DFT results

AlHI2(a) → AlHI(a) + I(a) on the Mo(110) facet was studied in rev-vdW-DF2 (remark: this method missed its lab check; a bond is so stretched that an adsorbate may be little more than its pieces), where its ETS − EIS, with the adsorbed reactant as initial state equals 0.17 eV.